Calculated properties

When C<sub>O</sub> in bixbyite In<sub>2</sub>O<sub>3</sub> (charge +3, spin 1/2, about C1 symmetry, nucleus: In with 5 O at 2.09 to 2.18 Å, 4.19 Å from the atom with the most spin) is calculated with DD-PBE0 on HSE06 geometries (remark: this charge is never the stable one), the NQCC of ¹¹⁵In is 321 MHz and the net spin within the atom's Voronoi cell is 0.017 electrons.